formula & case & theory & remark & result \\
\hline
hydroxylated α-cristobalite SiO2(101) with 4.9 single silanols per nm² & reaction O-H* + CrO2Cl2 → O-CrO2Cl* + HCl (first ligand exchange), 1.63 nm² cell & RPBE//r2SCAN+rVV10 & not checked against measurements & adsorption energy before reaction (negative if bound) 0.16 eV; reaction energy from separated reactants to separated products 0.25 eV; E_rxn with the gaseous product still adsorbed, relative to the separated reactants 0.48 eV; ΔE_des of the gaseous product -0.23 eV \\
H-Si(111) surface with each top Si atom singly terminated & etch step (*Si)GeH2Cl + H2O(g) → *SiH + GeH2Cl(OH)(g) (H2O breaking the last Ge-Si back bond), 1.15 nm² cell & RPBE//r2SCAN+rVV10 & not checked against measurements & reactant adsorption energy (negative if bound) -0.03 eV; reaction energy from separated reactants to separated products -0.03 eV; energy of reaction from infinitely separated reactants to surface-bound products prior to desorption 0.09 eV; E_des of the gaseous product -0.12 eV \\
clean InAs (110) & reaction PH2C(CH3)3(g) → PHC(CH3)3* + H* (dissociative adsorption; PHC(CH3)3 goes to the In atom and H to the As atom) at two bonded surface atoms (bare In and bare As), 1.57 nm² cell & RPBE//r2SCAN+rVV10 & not checked against measurements & adsorption energy before reaction (negative if bound) -0.19 eV; reaction energy with the separated reactants as the zero of energy, to the product 0.30 eV \\
OH- and H-capped Si0.5Ge0.5(100) (OH on the Si, H on the Ge of each dimer, on alternate sides of the row) & reaction O-H* + WF6 → O-WF5* + HF (first ligand exchange), 1.22 nm² cell & r2SCAN+rVV10 & not checked against measurements; one random arrangement of the alloy & adsorption energy before reaction (negative if bound) -0.62 eV; reaction energy from separated reactants to separated products -0.60 eV; E_rxn with the gaseous product still adsorbed, relative to the separated reactants -1.09 eV; ΔE_des of the gaseous product 0.49 eV \\